First-principles data

At the PBE level, HfWN<sub>2</sub> in P-6 ((0001)-plane biaxial strain: -1.5%) shows a density of states within about 0.4 eV of the Fermi level of 0.153 states/eV per atom, an energy relative to the unstrained cell of 10.38 meV/atom and a mean in-plane stress, positive in tension of -9.604 GPa.

According to PBE, VAl<sub>5</sub> in R-3c has a density of states within about 0.4 eV of the Fermi level of 0.388 states/eV per atom.